Relaxed structures from a DFT study of the reaction O-H* + Si2Cl6 + H2O → O-Si(SiCl3)Cl2* + HCl + H2O (first ligand exchange; SiCl3 = trichlorosilyl) on α-cristobalite SiO2(101) with 4.9 single silanols per nm²

They can include metastable forms, forms that only their symmetry keeps from distorting, and reference structures, such as a clean host or a free molecule. Many lattices were held, and may come from another functional. Learned potentials proposed many of the starting structures, and made any amorphous part.

A slab (6 Cl, 18 H, 65 O and 34 Si atoms), relaxed in r2SCAN+rVV10 with the first 40 atoms held:
123
Lattice="12.8567 0 0 -2.0524 12.6918 0 0 0 27.5" pbc="T T F"
H 7.08 2.814 6
H 3.353 5.987 6
H -0.375 9.16 6
H 8.755 12.333 6
H 1.73 0.184 6.474
H 10.859 3.357 6.474
H 7.132 6.53 6.474
H 3.405 9.703 6.474
O 5.86 1.102 7.332
O 2.133 4.275 7.332
O 11.262 7.448 7.332
O 7.535 10.621 7.332
Si 6.589 2.542 7.355
Si 2.862 5.715 7.355
Si -0.866 8.888 7.355
Si 8.264 12.061 7.355
Si 2.254 0.295 7.843
O 9.267 0.518 7.773
Si 11.383 3.467 7.843
O 5.539 3.691 7.773
Si 7.656 6.64 7.843
O 1.812 6.864 7.773
Si 3.929 9.813 7.843
O 10.941 10.037 7.773
O 0 2.816 7.898
O 9.129 5.989 7.898
O 5.402 9.162 7.898
O 1.675 12.335 7.898
Si 5.232 0.017 8.345
O 2.383 1.84 8.29
Si 1.505 3.19 8.345
O 11.512 5.013 8.29
Si 10.634 6.363 8.345
O 7.785 8.186 8.29
Si 6.907 9.536 8.345
O 4.058 11.358 8.29
O 7.806 2.577 8.414
O 4.078 5.75 8.414
O 0.351 8.923 8.414
O 9.481 12.096 8.414
Si 1.644 8.062 8.848
Si 9.107 1.721 8.853
O 10.409 2.677 8.864
Si 5.378 4.893 8.854
O 6.681 5.85 8.865
O 2.954 9.012 8.869
Si 10.783 11.239 8.851
O -0.773 12.196 8.866
O 5.25 0.653 9.83
O 1.546 3.844 9.816
O 10.662 7.014 9.821
O 6.912 10.132 9.847
O 1.37 7.464 10.32
O 8.935 1.156 10.357
O 5.202 4.317 10.354
O 10.606 10.664 10.351
O 0.119 2.141 11.202
O 9.214 5.341 11.224
Si 4.618 0.388 11.29
Si 0.88 3.569 11.253
Si 10.011 6.749 11.266
Si 6.287 9.927 11.321
O 1.827 11.64 11.27
O 5.494 8.525 11.402
O -0.164 4.751 11.596
O 8.995 7.952 11.633
O 3.578 1.573 11.653
O 5.301 11.159 11.652
Si 1.931 7.62 11.829
Si 9.438 1.372 11.884
Si 5.677 4.527 11.89
O 3.394 6.949 11.899
Si -1.727 10.872 11.871
O 10.91 0.756 12.12
O 7.155 3.917 12.133
O -0.263 10.239 12.092
O 2.097 9.178 12.218
O 9.549 2.939 12.268
O 5.784 6.084 12.297
O -1.615 12.434 12.257
O 5.792 0.437 12.403
Si 12.46 1.12 12.358
O 2.037 3.59 12.381
Si 8.699 4.308 12.369
O 11.174 6.757 12.389
Si 4.859 7.412 12.405
O 7.489 9.964 12.414
Si 1.291 10.569 12.372
Si -0.374 5.874 12.746
Si 8.818 9.107 12.748
O 8.401 0.596 12.847
Si 3.356 2.736 12.763
O 4.637 3.718 12.829
O 0.911 6.851 12.828
O 10.084 10.097 12.835
Si 5.071 12.296 12.788
O -0.165 1.823 13.812
O 8.913 5.017 13.826
O 4.709 7.934 13.915
O 1.494 11.184 13.862
H 0.741 1.777 14.154
O 2.978 2.099 14.213
H 9.819 4.983 14.168
O -0.736 5.148 14.16
O 8.576 8.427 14.222
H 2.397 11.18 14.208
O 4.752 11.639 14.234
H -0.39 4.257 14.294
H 8.63 7.462 14.266
H 5.328 8.523 14.384
H 3.545 1.421 14.597
H 5.399 11.022 14.624
Cl 6.646 2.356 15.113
H 7.226 9.246 15.059
O 6.357 9.62 15.322
H 6.285 9.505 16.275
Cl 4.614 0.156 16.573
Si 6.308 1.281 16.794
Cl 7.887 0.072 17.225
Cl 4.404 3.971 18.11
Si 5.982 2.77 18.548
Cl 7.66 3.897 18.774
Cl 5.612 1.744 20.265

A slab (6 Cl, 18 H, 65 O and 34 Si atoms), relaxed in r2SCAN+rVV10 with the first 40 atoms held:
123
Lattice="12.8567 0 0 -2.0524 12.6918 0 0 0 27.5" pbc="T T F"
H 7.08 2.814 6
H 3.353 5.987 6
H -0.375 9.16 6
H 8.755 12.333 6
H 1.73 0.184 6.474
H 10.859 3.357 6.474
H 7.132 6.53 6.474
H 3.405 9.703 6.474
O 5.86 1.102 7.332
O 2.133 4.275 7.332
O 11.262 7.448 7.332
O 7.535 10.621 7.332
Si 6.589 2.542 7.355
Si 2.862 5.715 7.355
Si -0.866 8.888 7.355
Si 8.264 12.061 7.355
Si 2.254 0.294 7.843
O 9.266 0.518 7.774
Si 11.383 3.467 7.843
O 5.539 3.691 7.774
Si 7.656 6.64 7.843
O 1.812 6.864 7.774
Si 3.929 9.813 7.843
O 10.942 10.037 7.774
O 0 2.816 7.898
O 9.129 5.989 7.898
O 5.402 9.162 7.898
O 1.675 12.335 7.898
Si 5.232 0.017 8.345
O 2.383 1.84 8.29
Si 1.505 3.19 8.345
O 11.512 5.013 8.29
Si 10.634 6.363 8.345
O 7.785 8.186 8.29
Si 6.907 9.536 8.345
O 4.058 11.358 8.29
O 7.806 2.577 8.414
O 4.078 5.75 8.414
O 0.351 8.923 8.414
O 9.48 12.096 8.414
Si 1.644 8.063 8.849
Si 10.785 11.24 8.849
Si 9.106 1.718 8.852
O 10.407 2.677 8.865
Si 5.377 4.893 8.856
O 6.681 5.849 8.866
O 2.956 9.012 8.87
O -0.773 12.199 8.866
O 5.272 0.665 9.821
O 1.548 3.843 9.818
O 10.646 7.012 9.826
O 6.909 10.136 9.847
O 8.938 1.115 10.342
O 1.367 7.483 10.327
O 10.625 10.66 10.349
O 5.19 4.32 10.356
O 0.089 2.171 11.207
O 1.847 11.641 11.24
Si 4.629 0.395 11.271
Si 0.878 3.583 11.255
O 9.207 5.369 11.267
Si 10.01 6.773 11.285
Si 6.29 9.935 11.324
O 5.525 8.518 11.416
O 3.572 1.57 11.611
O -0.145 4.783 11.596
O 9.014 7.986 11.672
O 5.287 11.154 11.657
Si 1.942 7.64 11.831
Si 9.437 1.347 11.867
Si 5.669 4.516 11.894
O 3.401 6.963 11.884
Si -1.702 10.894 11.863
O 10.909 0.737 12.124
O 7.15 3.907 12.11
O -0.239 10.269 12.111
O 9.55 2.924 12.19
O 2.113 9.195 12.232
O -1.591 12.462 12.223
O 5.769 6.068 12.316
O 5.791 0.456 12.395
Si 12.455 1.127 12.352
O 2.036 3.582 12.386
Si 8.694 4.28 12.357
O 11.185 6.781 12.398
Si 4.866 7.41 12.409
O 7.496 10.004 12.412
Si 1.32 10.594 12.367
Si 3.352 2.71 12.744
Si -0.361 5.899 12.75
O 8.399 0.587 12.843
O 4.632 3.692 12.829
O 0.924 6.876 12.838
Si 8.827 9.162 12.765
O 10.109 10.134 12.833
Si 5.06 12.298 12.79
O -0.167 1.808 13.817
O 1.557 11.252 13.838
O 8.925 4.888 13.857
O 4.697 7.94 13.914
H 0.746 1.773 14.142
H 9.857 4.947 14.125
O 2.989 2.01 14.172
O -0.732 5.178 14.163
H 2.466 11.215 14.172
O 4.712 11.648 14.231
H -0.357 4.306 14.335
O 8.531 8.568 14.259
H 3.412 1.168 14.374
H 5.309 8.543 14.379
H 9.017 7.807 14.599
H 5.347 11.03 14.642
Cl 6.736 2.497 15.128
H 7.167 9.301 15.077
O 6.283 9.645 15.335
Cl 10.036 2.432 15.704
Cl 6.569 6.154 15.873
H 6.18 9.446 16.271
Si 8.215 2.975 16.428
Cl 9.833 6.276 16.545
Si 8.077 5.279 16.915
Cl 7.906 1.944 18.16
Cl 7.691 5.505 18.904

A slab (16 H, 64 O and 32 Si atoms), relaxed in r2SCAN+rVV10 with the first 40 atoms held:
112
Lattice="12.8567 0 0 -2.0524 12.6918 0 0 0 27.5" pbc="T T F"
H 7.08 2.814 6
H 3.353 5.987 6
H -0.375 9.16 6
H 8.755 12.333 6
H 1.73 0.184 6.474
H 10.859 3.357 6.474
H 7.132 6.53 6.474
H 3.405 9.703 6.474
O 5.86 1.102 7.332
O 2.133 4.275 7.332
O 11.262 7.448 7.332
O 7.535 10.621 7.332
Si 6.589 2.542 7.355
Si 2.862 5.715 7.355
Si -0.866 8.888 7.355
Si 8.264 12.061 7.355
Si 2.254 0.294 7.843
O 9.266 0.518 7.774
Si 11.383 3.467 7.843
O 5.539 3.691 7.774
Si 7.656 6.64 7.843
O 1.812 6.864 7.774
Si 3.929 9.813 7.843
O 10.942 10.037 7.774
O 0 2.816 7.898
O 9.129 5.989 7.898
O 5.402 9.162 7.898
O 1.675 12.335 7.898
Si 5.232 0.017 8.345
O 2.383 1.84 8.29
Si 1.505 3.19 8.345
O 11.512 5.013 8.29
Si 10.634 6.363 8.345
O 7.785 8.186 8.29
Si 6.907 9.536 8.345
O 4.058 11.358 8.29
O 7.806 2.577 8.414
O 4.078 5.75 8.414
O 0.351 8.923 8.414
O 9.48 12.096 8.414
Si 9.102 1.719 8.846
O 10.41 2.67 8.868
Si 5.381 4.893 8.851
O 6.681 5.85 8.866
Si 1.65 8.066 8.858
O 2.954 9.02 8.866
Si 10.776 11.239 8.853
O -0.774 12.191 8.869
O 5.269 0.637 9.833
O 1.546 3.793 9.844
O 10.678 7.013 9.819
O 6.919 10.179 9.825
O 8.869 1.141 10.332
O 5.21 4.31 10.348
O 1.453 7.508 10.363
O 10.54 10.681 10.351
O 9.268 5.299 11.205
Si 4.625 0.386 11.286
O 0.119 2.122 11.292
Si 0.914 3.534 11.302
Si 10.023 6.731 11.26
O 5.492 8.513 11.259
Si 6.276 9.93 11.283
O 1.76 11.675 11.275
O 3.608 1.602 11.61
O -0.104 4.741 11.639
O 8.981 7.909 11.613
O 5.264 11.133 11.649
Si 9.409 1.326 11.844
Si 5.723 4.533 11.869
Si 1.947 7.691 11.898
Si 11.059 10.823 11.877
O 10.868 0.648 11.979
O -0.32 10.198 12.005
O 7.194 3.913 12.106
O 3.422 7.068 12.095
O 9.58 2.886 12.234
O 5.823 6.097 12.243
Si 8.748 4.266 12.348
O 2.048 9.247 12.325
O -1.679 12.374 12.343
O 5.779 0.397 12.415
Si 12.382 1.059 12.356
O 2.072 3.529 12.436
O 11.187 6.744 12.383
Si 4.961 7.459 12.377
O 7.461 9.93 12.382
Si 1.197 10.617 12.374
O 8.38 0.59 12.841
Si 3.437 2.725 12.764
O 4.685 3.749 12.833
Si -0.353 5.884 12.761
O 0.916 6.88 12.849
Si 8.755 9.039 12.755
O 10.044 10.015 12.843
Si 5.072 12.264 12.801
O 12.5 1.802 13.805
O 8.975 4.953 13.811
O 5.106 8.1 13.86
O 1.365 11.235 13.866
H 1.183 12.172 14.007
H 9.887 4.936 14.139
O 3.294 1.961 14.199
O -0.719 5.175 14.184
H 6.002 8.252 14.189
O 8.404 8.327 14.175
H 8.711 7.421 14.302
O 4.961 11.63 14.282
H -0.313 4.316 14.352
H 4.312 10.933 14.422
H 12.399 1.258 14.591
H 3.97 2.156 14.852

A slab (5 Cl, 15 H, 64 O and 34 Si atoms), relaxed in r2SCAN+rVV10 with the first 40 atoms held:
118
Lattice="12.8567 0 0 -2.0524 12.6918 0 0 0 27.5" pbc="T T F"
H 7.08 2.814 6
H 3.353 5.987 6
H -0.375 9.16 6
H 8.755 12.333 6
H 1.73 0.184 6.474
H 10.859 3.357 6.474
H 7.132 6.53 6.474
H 3.405 9.703 6.474
O 5.86 1.102 7.332
O 2.133 4.275 7.332
O 11.262 7.448 7.332
O 7.535 10.621 7.332
Si 6.589 2.542 7.355
Si 2.862 5.715 7.355
Si -0.866 8.888 7.355
Si 8.264 12.061 7.355
Si 2.254 0.295 7.843
O 9.267 0.518 7.773
Si 11.383 3.467 7.843
O 5.539 3.691 7.773
Si 7.656 6.64 7.843
O 1.812 6.864 7.773
Si 3.929 9.813 7.843
O 10.941 10.037 7.773
O 0 2.816 7.898
O 9.129 5.989 7.898
O 5.402 9.162 7.898
O 1.675 12.335 7.898
Si 5.232 0.017 8.345
O 2.383 1.84 8.29
Si 1.505 3.19 8.345
O 11.512 5.013 8.29
Si 10.634 6.363 8.345
O 7.785 8.186 8.29
Si 6.907 9.536 8.345
O 4.058 11.358 8.29
O 7.806 2.577 8.414
O 4.078 5.75 8.414
O 0.351 8.923 8.414
O 9.481 12.096 8.414
Si 9.109 1.723 8.848
O 10.409 2.678 8.864
Si 5.378 4.892 8.854
O 6.68 5.848 8.865
Si 1.649 8.066 8.855
O 2.955 9.019 8.867
Si 10.778 11.237 8.852
O -0.773 12.19 8.867
O 5.247 0.637 9.835
O 1.536 3.834 9.823
O 10.667 7.013 9.819
O 6.918 10.157 9.835
O 5.186 4.306 10.348
O 10.554 10.666 10.346
O 8.941 1.155 10.351
O 1.437 7.507 10.357
O 0.113 2.146 11.238
O 9.179 5.363 11.211
Si 4.581 0.395 11.28
Si 0.872 3.578 11.265
Si 9.983 6.769 11.253
O 5.464 8.524 11.303
Si 6.265 9.929 11.291
O 1.731 11.677 11.275
O 3.572 1.61 11.613
O -0.165 4.769 11.597
O 8.974 7.983 11.584
O 5.263 11.161 11.608
Si 9.432 1.399 11.875
Si 5.667 4.523 11.882
Si 1.919 7.68 11.895
Si 11.055 10.852 11.875
O 10.89 0.77 12.148
O 7.144 3.915 12.12
O 3.389 7.055 12.094
O -0.334 10.208 12.054
O 9.548 2.965 12.243
O 5.778 6.087 12.253
O 2.035 9.239 12.324
O -1.654 12.414 12.265
O 5.749 0.415 12.401
Si 12.447 1.115 12.382
O 2.033 3.612 12.393
Si 8.683 4.324 12.359
O 11.139 6.763 12.386
Si 4.922 7.452 12.402
O 7.431 9.954 12.412
Si 1.193 10.615 12.379
Si -0.403 5.891 12.745
Si 5.06 12.307 12.722
O 8.357 0.637 12.814
Si 3.349 2.742 12.754
O 4.627 3.729 12.838
O 0.871 6.884 12.838
Si 8.749 9.079 12.76
O 10.016 10.084 12.847
O -0.168 1.801 13.842
O 8.902 5.025 13.816
O 1.361 11.346 13.827
O 5.035 8.064 13.896
H 0.743 1.764 14.173
O 2.991 2.031 14.176
H 9.796 4.953 14.181
O -0.765 5.164 14.157
H 8.701 7.4 14.243
O 8.443 8.327 14.167
O 4.901 11.6 14.172
H -0.388 4.291 14.318
H 5.912 8.257 14.25
H 3.421 1.189 14.372
H 1.812 10.875 14.535
Cl 6.662 2.477 15.361
Cl 9.854 1.576 15.694
Si 5.213 11.728 15.745
Si 7.948 1.2 16.3
Cl 6.616 10.361 16.279
Cl 3.463 11.329 16.733
Cl 7.828 1.466 18.312

A slab (5 Cl, 15 H, 64 O and 34 Si atoms), relaxed in r2SCAN+rVV10 with the first 40 atoms held:
118
Lattice="12.8567 0 0 -2.0524 12.6918 0 0 0 27.5" pbc="T T F"
H 7.08 2.814 6
H 3.353 5.987 6
H -0.375 9.16 6
H 8.755 12.333 6
H 1.73 0.184 6.474
H 10.859 3.357 6.474
H 7.132 6.53 6.474
H 3.405 9.703 6.474
O 5.86 1.102 7.332
O 2.133 4.275 7.332
O 11.262 7.448 7.332
O 7.535 10.621 7.332
Si 6.589 2.542 7.355
Si 2.862 5.715 7.355
Si -0.866 8.888 7.355
Si 8.264 12.061 7.355
Si 2.254 0.295 7.843
O 9.267 0.518 7.773
Si 11.383 3.467 7.843
O 5.539 3.691 7.773
Si 7.656 6.64 7.843
O 1.812 6.864 7.773
Si 3.929 9.813 7.843
O 10.941 10.037 7.773
O 0 2.816 7.898
O 9.129 5.989 7.898
O 5.402 9.162 7.898
O 1.675 12.335 7.898
Si 5.232 0.017 8.345
O 2.383 1.84 8.29
Si 1.505 3.19 8.345
O 11.512 5.013 8.29
Si 10.634 6.363 8.345
O 7.785 8.186 8.29
Si 6.907 9.536 8.345
O 4.058 11.358 8.29
O 7.806 2.577 8.414
O 4.078 5.75 8.414
O 0.351 8.923 8.414
O 9.481 12.096 8.414
Si 9.108 1.723 8.848
Si 5.373 4.891 8.85
O 10.409 2.678 8.866
O 6.681 5.841 8.868
Si 1.652 8.067 8.854
O 2.956 9.022 8.866
Si 10.778 11.238 8.852
O -0.772 12.19 8.867
O 5.269 0.644 9.83
O 1.535 3.835 9.822
O 10.673 6.977 9.837
O 6.928 10.158 9.835
O 5.129 4.298 10.332
O 10.555 10.67 10.348
O 8.931 1.16 10.353
O 1.461 7.512 10.357
O 0.128 2.14 11.236
O 1.759 11.659 11.236
Si 4.604 0.377 11.269
Si 0.889 3.572 11.273
O 9.202 5.35 11.288
Si 10.034 6.741 11.297
O 5.541 8.467 11.293
Si 6.299 9.895 11.295
O 3.583 1.577 11.61
O -0.143 4.758 11.629
O 9.034 7.966 11.623
O 5.266 11.096 11.633
Si 9.432 1.374 11.877
Si 5.657 4.47 11.851
Si 1.961 7.69 11.889
Si 11.077 10.855 11.871
O 7.128 3.815 11.982
O -0.311 10.206 12.027
O 10.898 0.753 12.115
O 3.433 7.062 12.081
O 9.523 2.929 12.302
O 5.802 6.024 12.256
O 2.074 9.25 12.318
O -1.635 12.416 12.267
O 5.77 0.381 12.394
Si 12.449 1.109 12.372
O 2.062 3.586 12.387
Si 8.632 4.278 12.352
O 11.189 6.724 12.425
Si 4.975 7.409 12.395
O 7.47 9.942 12.409
Si 1.215 10.614 12.352
Si 5.071 12.262 12.726
O 8.377 0.579 12.815
Si 3.361 2.701 12.757
O 4.648 3.68 12.842
Si -0.328 5.88 12.793
O 0.916 6.912 12.837
Si 8.79 9.078 12.776
O 10.052 10.088 12.859
O -0.219 1.798 13.838
O 8.738 5.009 13.805
O 1.37 11.377 13.788
O 5.113 8.024 13.887
H 0.689 1.84 14.174
O 3.015 1.971 14.172
O -0.46 5.189 14.247
H 6.001 8.191 14.227
O 8.467 8.353 14.194
O 4.903 11.581 14.19
H 3.334 1.066 14.283
H -0.668 4.249 14.276
H 8.835 7.47 14.327
H 1.787 10.908 14.517
H 8.472 4.49 14.572
Cl 6.751 2.556 15.323
Cl 9.885 1.542 15.713
Si 5.173 11.756 15.763
Si 7.965 1.215 16.296
Cl 6.536 10.393 16.397
Cl 3.392 11.447 16.726
Cl 7.809 1.517 18.3

A slab (5 Cl, 15 H, 64 O and 34 Si atoms), relaxed in r2SCAN+rVV10 with the first 40 atoms held:
118
Lattice="12.8567 0 0 -2.0524 12.6918 0 0 0 27.5" pbc="T T F"
H 7.08 2.814 6
H 3.353 5.987 6
H -0.375 9.16 6
H 8.755 12.333 6
H 1.73 0.184 6.474
H 10.859 3.357 6.474
H 7.132 6.53 6.474
H 3.405 9.703 6.474
O 5.86 1.102 7.332
O 2.133 4.275 7.332
O 11.262 7.448 7.332
O 7.535 10.621 7.332
Si 6.589 2.542 7.355
Si 2.862 5.715 7.355
Si -0.866 8.888 7.355
Si 8.264 12.061 7.355
Si 2.254 0.295 7.843
O 9.267 0.518 7.773
Si 11.383 3.467 7.843
O 5.539 3.691 7.773
Si 7.656 6.64 7.843
O 1.812 6.864 7.773
Si 3.929 9.813 7.843
O 10.941 10.037 7.773
O 0 2.816 7.898
O 9.129 5.989 7.898
O 5.402 9.162 7.898
O 1.675 12.335 7.898
Si 5.232 0.017 8.345
O 2.383 1.84 8.29
Si 1.505 3.19 8.345
O 11.512 5.013 8.29
Si 10.634 6.363 8.345
O 7.785 8.186 8.29
Si 6.907 9.536 8.345
O 4.058 11.358 8.29
O 7.806 2.577 8.414
O 4.078 5.75 8.414
O 0.351 8.923 8.414
O 9.481 12.096 8.414
Si 10.775 11.238 8.85
Si 9.106 1.719 8.853
O 10.409 2.675 8.864
Si 5.379 4.894 8.853
O 6.682 5.849 8.865
Si 1.651 8.065 8.852
O 2.952 9.023 8.867
O -0.771 12.186 8.869
O 5.235 0.625 9.845
O 1.534 3.829 9.824
O 10.672 7.011 9.82
O 6.941 10.181 9.82
O 1.459 7.483 10.349
O 10.528 10.661 10.338
O 8.916 1.152 10.352
O 5.195 4.329 10.356
O 0.123 2.119 11.229
O 9.231 5.321 11.212
O 5.464 8.522 11.214
Si 4.613 0.411 11.319
Si 0.874 3.555 11.266
Si 10.003 6.744 11.258
Si 6.264 9.932 11.257
O 1.743 11.699 11.334
O -0.171 4.74 11.605
O 8.971 7.937 11.596
O 5.256 11.145 11.589
O 3.616 1.633 11.664
Si 9.411 1.355 11.883
Si 5.689 4.553 11.885
Si 1.934 7.67 11.886
Si 11.031 10.832 11.865
O -0.355 10.178 12.012
O 10.885 0.736 12.097
O 7.158 3.934 12.125
O 3.417 7.084 12.121
O 9.535 2.919 12.273
O 5.81 6.121 12.26
O 2.029 9.237 12.282
O -1.665 12.387 12.275
O 5.786 0.41 12.43
Si 12.432 1.091 12.366
O 2.033 3.597 12.391
Si 8.707 4.3 12.365
O 11.164 6.76 12.385
Si 4.958 7.488 12.362
O 7.422 9.926 12.386
Si 1.164 10.592 12.351
Si -0.386 5.875 12.744
O 8.368 0.578 12.836
Si 3.373 2.783 12.785
O 4.641 3.786 12.848
O 0.899 6.856 12.824
Si 8.732 9.051 12.75
O 10.007 10.047 12.84
Si 5.067 12.242 12.773
O -0.216 1.794 13.822
O 8.929 5.015 13.816
O 5.161 8.199 13.817
O 1.28 11.219 13.853
H 0.642 1.648 14.244
O 3.028 2.148 14.238
H 9.83 4.96 14.17
O -0.742 5.166 14.167
H 6.063 8.175 14.17
O 8.378 8.316 14.159
H 4.929 10.542 14.223
O 4.88 11.505 14.2
H -0.372 4.288 14.326
H 8.697 7.412 14.276
H 3.727 1.735 14.76
Si 0.792 10.936 15.364
Cl 0.42 8.952 15.628
Cl -0.922 11.982 15.728
Cl 5.207 0.765 16.38
Si 2.398 11.624 16.908
Cl 3.906 10.275 17.059
Cl 1.502 11.808 18.725

A slab (5 Cl, 15 H, 64 O and 34 Si atoms), relaxed in r2SCAN+rVV10 with the first 40 atoms held:
118
Lattice="12.8567 0 0 -2.0524 12.6918 0 0 0 27.5" pbc="T T F"
H 7.08 2.814 6
H 3.353 5.987 6
H -0.375 9.16 6
H 8.755 12.333 6
H 1.73 0.184 6.474
H 10.859 3.357 6.474
H 7.132 6.53 6.474
H 3.405 9.703 6.474
O 5.86 1.102 7.332
O 2.133 4.275 7.332
O 11.262 7.448 7.332
O 7.535 10.621 7.332
Si 6.589 2.542 7.355
Si 2.862 5.715 7.355
Si -0.866 8.888 7.355
Si 8.264 12.061 7.355
Si 2.254 0.294 7.843
O 9.266 0.518 7.774
Si 11.383 3.467 7.843
O 5.539 3.691 7.774
Si 7.656 6.64 7.843
O 1.812 6.864 7.774
Si 3.929 9.813 7.843
O 10.942 10.037 7.774
O 0 2.816 7.898
O 9.129 5.989 7.898
O 5.402 9.162 7.898
O 1.675 12.335 7.898
Si 5.232 0.017 8.345
O 2.383 1.84 8.29
Si 1.505 3.19 8.345
O 11.512 5.013 8.29
Si 10.634 6.363 8.345
O 7.785 8.186 8.29
Si 6.907 9.536 8.345
O 4.058 11.358 8.29
O 7.806 2.577 8.414
O 4.078 5.75 8.414
O 0.351 8.923 8.414
O 9.48 12.096 8.414
Si 10.774 11.239 8.85
Si 9.105 1.719 8.852
O 10.409 2.673 8.866
Si 5.38 4.894 8.852
O 6.681 5.85 8.865
Si 1.652 8.066 8.855
O 2.954 9.023 8.868
O -0.771 12.185 8.87
O 5.244 0.621 9.848
O 1.547 3.819 9.828
O 10.673 7.007 9.822
O 6.94 10.183 9.82
O 8.896 1.147 10.345
O 10.519 10.67 10.34
O 5.199 4.322 10.352
O 1.464 7.498 10.359
O 0.116 2.11 11.22
O 9.239 5.308 11.213
O 5.476 8.506 11.206
Si 4.62 0.39 11.318
Si 0.883 3.538 11.268
Si 10.012 6.731 11.263
Si 6.268 9.921 11.257
O 1.751 11.675 11.311
O -0.156 4.73 11.597
O 8.98 7.922 11.611
O 5.252 11.123 11.602
O 3.619 1.607 11.671
Si 9.404 1.34 11.871
Si 5.695 4.54 11.879
Si 1.934 7.672 11.901
Si 11.025 10.833 11.866
O -0.362 10.177 11.997
O 10.877 0.709 12.054
O 7.164 3.922 12.121
O 3.421 7.095 12.132
O 9.542 2.902 12.266
O 5.811 6.107 12.255
O 2.008 9.234 12.326
Si 1.151 10.596 12.347
O -1.67 12.386 12.292
O 5.782 0.377 12.44
Si 12.414 1.084 12.351
O 2.036 3.563 12.401
Si 8.715 4.284 12.364
O 11.173 6.739 12.39
Si 4.969 7.479 12.36
O 7.428 9.914 12.384
Si -0.376 5.852 12.747
O 8.366 0.569 12.833
Si 3.384 2.76 12.79
O 4.646 3.771 12.837
O 0.905 6.838 12.829
Si 8.737 9.044 12.755
O 10.009 10.043 12.844
Si 5.073 12.223 12.787
O -0.269 1.811 13.801
O 8.938 4.989 13.819
O 5.188 8.187 13.814
O 1.239 11.268 13.826
H 6.098 8.184 14.149
H 9.84 4.933 14.169
O -0.73 5.116 14.156
O 8.382 8.32 14.171
H 4.878 10.535 14.239
O 4.926 11.498 14.223
H 0.494 1.538 14.327
O 3.077 2.131 14.253
H -0.386 4.221 14.278
H 8.709 7.421 14.302
H 3.785 1.704 14.747
Si 0.894 11.29 15.397
Cl -0.836 8.257 15.497
Cl 2.491 8.114 15.713
Cl -0.955 12.108 15.707
Si 0.829 9.138 16.275
Cl 2.285 12.448 16.337
Cl 0.697 9.18 18.301

A slab (5 Cl, 15 H, 64 O and 34 Si atoms), relaxed in r2SCAN+rVV10 with the first 40 atoms held:
118
Lattice="12.8567 0 0 -2.0524 12.6918 0 0 0 27.5" pbc="T T F"
H 7.08 2.814 6
H 3.353 5.987 6
H -0.375 9.16 6
H 8.755 12.333 6
H 1.73 0.184 6.474
H 10.859 3.357 6.474
H 7.132 6.53 6.474
H 3.405 9.703 6.474
O 5.86 1.102 7.332
O 2.133 4.275 7.332
O 11.262 7.448 7.332
O 7.535 10.621 7.332
Si 6.589 2.542 7.355
Si 2.862 5.715 7.355
Si -0.866 8.888 7.355
Si 8.264 12.061 7.355
Si 2.254 0.294 7.843
O 9.266 0.518 7.774
Si 11.383 3.467 7.843
O 5.539 3.691 7.774
Si 7.656 6.64 7.843
O 1.812 6.864 7.774
Si 3.929 9.813 7.843
O 10.942 10.037 7.774
O 0 2.816 7.898
O 9.129 5.989 7.898
O 5.402 9.162 7.898
O 1.675 12.335 7.898
Si 5.232 0.017 8.345
O 2.383 1.84 8.29
Si 1.505 3.19 8.345
O 11.512 5.013 8.29
Si 10.634 6.363 8.345
O 7.785 8.186 8.29
Si 6.907 9.536 8.345
O 4.058 11.358 8.29
O 7.806 2.577 8.414
O 4.078 5.75 8.414
O 0.351 8.923 8.414
O 9.48 12.096 8.414
Si 9.109 1.722 8.848
O 10.41 2.678 8.865
Si 5.378 4.891 8.855
O 6.68 5.848 8.865
Si 1.648 8.065 8.856
O 2.954 9.019 8.868
Si 10.776 11.237 8.85
O -0.773 12.188 8.868
O 5.259 0.634 9.837
O 1.541 3.834 9.822
O 10.68 7.012 9.817
O 6.909 10.155 9.84
O 10.529 10.665 10.339
O 8.94 1.155 10.351
O 5.191 4.306 10.351
O 1.434 7.501 10.356
O 0.142 2.121 11.227
O 9.193 5.346 11.192
Si 9.994 6.753 11.247
Si 4.605 0.386 11.288
Si 0.886 3.561 11.265
O 5.471 8.515 11.312
Si 6.276 9.918 11.306
O 1.767 11.662 11.278
O 3.587 1.593 11.623
O -0.163 4.74 11.605
O 8.98 7.962 11.574
O 5.281 11.146 11.66
Si 9.446 1.393 11.871
Si 5.675 4.515 11.886
Si 1.917 7.668 11.894
Si 11.057 10.833 11.859
O -0.331 10.178 11.984
O 10.906 0.762 12.125
O 7.154 3.91 12.12
O 3.389 7.044 12.085
O 9.562 2.958 12.245
Si 8.695 4.317 12.349
O 5.78 6.079 12.262
O 2.024 9.223 12.332
O -1.646 12.389 12.268
O 5.772 0.413 12.411
Si 12.463 1.096 12.372
O 2.047 3.599 12.391
O 11.145 6.742 12.384
Si 4.919 7.442 12.405
O 7.45 9.927 12.419
Si 1.183 10.601 12.355
Si -0.399 5.869 12.746
O 8.384 0.635 12.824
Si 3.361 2.728 12.759
O 4.64 3.713 12.839
O 0.875 6.862 12.838
Si 8.768 9.05 12.759
O 10.036 10.055 12.843
Si 5.083 12.312 12.757
O -0.16 1.789 13.83
O 8.919 5.031 13.801
O 1.305 11.353 13.794
O 5.015 8.051 13.901
H 9.822 4.98 14.149
H 0.749 1.752 14.165
O 3 2.023 14.183
O -0.762 5.149 14.162
H 8.702 7.343 14.204
O 8.491 8.285 14.164
O 4.91 11.649 14.227
H -0.401 4.268 14.316
H 5.885 8.251 14.267
H 3.427 1.182 14.389
H 1.356 10.8 14.583
Si 5.307 11.621 15.782
Cl 6.683 10.166 16.136
Cl 2.443 9.512 16.33
Cl 8.109 0.724 16.382
Cl 4.153 0.071 16.87
Si 3.395 11.187 17.033
Cl 3.86 10.905 18.987
